Calculated properties

Formula; Symmetry; Method; Density of electronic states g(E) within roughly 0.2 eV on either side of the Fermi level [states/eV per atom]; Mean carrier speed at the Fermi energy [10⁵ m/s]
cubic TaAg3; Pm-3m; r2SCAN; 1.702; 2.328